Computed values

r2SCAN run on PtSi2 [Cmce, orthorhombic], (111) face finished: E_vac − EF = 4.96 eV
DD-r²SCANH with spin-orbit coupling run on In4Al5As9 [I-4m2, tetragonal] finished: energy by which the lowest direct gap exceeds the band gap with the DD-r2SCANH functional = 0.00 eV
r2SCAN run on ScTaW2C4 [Pnma, orthorhombic] finished: ρ × λ = 79.1 10⁻¹⁶ Ω m², ρλ along the best axis = 65.5 10⁻¹⁶ Ω m², ρ0λ along the worst transport axis = 116.8 10⁻¹⁶ Ω m², signed spin polarisation of the current (majority +, minority −) = 0.00 %
r²SCAN+rVV10 run on B2ONH [Pnma, orthorhombic] finished: ΔHf = -1.38 eV atom⁻¹
HSEsol run on CsZn2AlTe4 [Ima2, orthorhombic] finished: net spin moment = 0.00 μ_B/atom
r²SCAN+rVV10 run on TcAs23Te24Se24 [P1, triclinic] finished: ΔHf = -0.04 eV atom⁻¹
r²SCAN+rVV10 run on MgW2N4 [R-3m, rhombohedral] finished: mass per unit volume = 10.13 g/cm3, cohesive energy = 5.92 eV atom⁻¹, N(EF) = 0.234 per eV per atom
r2SCAN run on KSr2PCl2 [P63/mmc, hexagonal] finished: mass per unit volume = 2.85 g/cm3, energy relative to competing phases = 19 meV/atom, cohesive energy = 3.77 eV atom⁻¹
HSE06 run on Hf3TeSe5 [P31m, trigonal] finished: calculated Eg^dir = 1.82 eV, calculated band gap in the presence of spin-orbit coupling = 0.69 eV
r²SCANh run on Hf15Ti7RuWO48 [Cmm2] finished: net spin moment = 0.00 μ_B/atom
r2SCAN run on ScMnFe5InSn5 [Cmmm, orthorhombic] finished: ΔHf = -0.10 eV atom⁻¹
r2SCAN run on titanium monoboride [P63/mmc, hexagonal], (0001) face finished: surface energy γ = 2.20 J/m2
r2SCAN run on Ti2SiC MAX phase, (10-11) face finished: surface energy γ = 2.26 J/m2
the study of a defect (r²SCAN, along one configuration coordinate) run on lanthanum orthotellurate [P212121, orthorhombic], Ca_La finished: Huang-Rhys factor of the defect = 23.3
PBEsol, with faces that a learned potential relaxed and DFT didn't run on KAgIn2S4 [I-42m, tetragonal], face: (0 0 1) finished: energy of formation of a 5 nm nanocrystal based on surface slabs optimised with an ML potential instead of DFT = -0.531 eV atom⁻¹
r2SCAN run on SrMgB2O5 [P21/c, monoclinic] finished: ΔHf = -2.95 eV atom⁻¹
r²SCAN+rVV10 run on magnesium indium selenide [I-4, tetragonal] finished: compression modulus = 33 GPa
r2SCAN run on Ca3Y4S8 [C2/m, monoclinic] finished: mass per unit volume = 3.49 g/cm3, energy relative to competing phases = 21 meV/atom, cohesive energy = 5.48 eV atom⁻¹, N(EF) = 0.23 per eV per atom
HSE06 run on ZrSn2 [P6222] finished: mass per unit volume = 8.08 g/cm3, energy relative to competing phases = 10 meV/atom
PBEsol run on Hf3GeSi5 [Cmcm, orthorhombic] finished: ΔHf = -0.64 eV atom⁻¹
r2SCAN run on YNi4Zn [F-43m, cubic], (111) face finished: adsorption energy E_ads of H at the r2SCAN level = -1.02 eV, adsorption energy E_ads of N at the r2SCAN level = -1.15 eV, r2SCAN adsorption energy of H relative to that of N = 0.13 eV
r²SCAN0 run on Ca7GeTe8F48 [R3m, rhombohedral] finished: cell volume per atom = 18.4 Å³/atom
r2SCAN run on V8GaSi7As8 [P-4m2] finished: ΔHf = -0.44 eV atom⁻¹
HSE06 run on K6Au2PbO2 [Fd-3m] finished: calculated Eg^dir = 0.83 eV, calculated band gap in the presence of spin-orbit coupling = 0.34 eV
r²SCAN+U run on Ba3Mo2O9 [P63/mmc, hexagonal] finished: cell volume per atom = 15.6 Å³/atom
r²SCAN+rVV10 run on LiAgAl2Se4 [I-4, tetragonal] finished: mass per unit volume = 4.27 g/cm3, energy relative to competing phases = -2 meV/atom, cohesive energy = 3.87 eV atom⁻¹
r²SCAN+rVV10 run on MgAl2Te2S2 [R-3m, rhombohedral] finished: compression modulus = 32 GPa
r²SCAN+U run on nickel diiodate [Pa-3, cubic] finished: compression modulus = 35 GPa
r2SCAN run on Fe4Ni5P4 [I4/m] finished: mass per unit volume = 6.54 g/cm3, energy relative to competing phases = 227 meV/atom, cohesive energy = 4.47 eV atom⁻¹, N(EF) = 0.50 per eV per atom
r2SCAN run on KIr4Zn2As2 [P4/mmm, tetragonal] finished: net spin moment = 0.00 μ_B/atom
evGW0 run on NiAs-type baria [P63/mmc, hexagonal] finished: calculated VBM–CBM gap = 4.31 eV; vs observed: BaO (Fm-3m): band gap 4.2 eV (single crystal)
r2SCAN run on RbSc3O5 [Pnma] finished: cell volume per atom = 14.0 Å³/atom